Calculated properties

With r2SCAN+rVV10 shifted to the HSE06 gap, we obtain for CsAuTe (Pmma) a refractive index for 589 nm light polarised parallel to the a-axis of 3.23, an index of refraction for b-polarized light (589 nm) of 2.16 and a refractive index nc at 589 nm of 2.92.